Within vdW-DF2, the (10-10) surface of Al1 Hf1 Pt1 in P-62m (film thickness 18.4 Å) (remark: doubtful: it includes the strain energy of another functional's geometry) is found to have a surface energy of 1.65 J/m2. Within HISS, the (100) surface of Cu3 Ni4 Zn1 in I4/mmm (film thickness 7.9 Å) (remark: doubtful: it includes the strain energy of another functional's geometry) is found to have a surface energy of 1.74 J/m2. Within r2SCAN+SOC, the (100) surface of Ta1 Ti1 in Cmmm (film thickness 6.9 Å) (remark: doubtful: it includes the strain energy of another functional's geometry) is found to have a surface energy of 2.27 J/m2. The (001) surface of NbGa in I41/amd (9.8 Å film) was studied in PET-OMat-S (machine-learned potential), where its surface energy equals 1.93 J/m2. Within vdW-DF2, the (10-10) surface of Ag3 Ca2 Mg1 in P-3m1 (film thickness 4.3 Å) (remark: doubtful: it includes the strain energy of another functional's geometry) is found to have a surface energy of 0.74 J/m2. The (11-20) surface of Mn3Fe5 in R-3m (3.6 Å film) was studied in MEAM (force field) (remark: not the ground state), where its surface energy equals 2.05 J/m2. Within r2SCAN+D3(BJ)+SOC, the (100) surface of Ag1 Au1 Br4 Cl2 Cs2 in I4/mmm (film thickness 15.1 Å) (remark: doubtful: it includes the strain energy of another functional's geometry) is found to have a surface energy of 0.22 J/m2. Within HSE06 hybrid DFT, the (101) surface of Y5Sc4In4 in I4/m (4.4 Å film) (remark: doubtful: it includes the strain energy of another functional's geometry) is found to have a surface energy of 1.28 J/m2. Within HSE06 hybrid DFT, the (100) surface of Ge2 La1 Mg1 Rh1 in I-4m2 (film thickness 12.5 Å) (remark: doubtful: it includes the strain energy of another functional's geometry) is found to have a surface energy of 1.38 J/m2. The (11-20) surface of ScInAl in P-6m2 (11.6 Å film) was studied in WC (remark: doubtful: it includes the strain energy of another functional's geometry), where its surface energy equals 1.01 J/m2. Within PET-OMAD-S (machine-learned potential), the (10-11) surface of Mo2 O3 in R-3c (film thickness 9.7 Å) is found to have a surface energy of 2.07 J/m2. The (110) surface of Al1 Cr5 in P4/mmm (film thickness 8.1 Å) was studied in r2SCAN meta-GGA (remark: doubtful), where its surface energy equals 2.39 J/m2. Within HSE06 hybrid DFT, the (10-10) surface of Nb3 Pt2 Ti4 in P-3m1 (film thickness 7.7 Å) (remark: doubtful: it includes the strain energy of another functional's geometry) is found to have a surface energy of 2.60 J/m2. The (110) surface of Ba4SrZn5 in P4/mmm (11.2 Å film) was studied in r2SCAN+SOC (remark: doubtful: it includes the strain energy of another functional's geometry), where its surface energy equals 0.48 J/m2. The (110) surface of pyrite-type GeN<sub>2</sub> (film thickness 8.3 Å) was studied in DFT (PBEsol), where its surface energy equals 2.48 J/m2. Within HSE06 hybrid DFT, the (11-20) surface of Ca1 Ga2 La1 Pd4 in P-6m2 (film thickness 10.9 Å) (remark: doubtful: it includes the strain energy of another functional's geometry) is found to have a surface energy of 1.06 J/m2.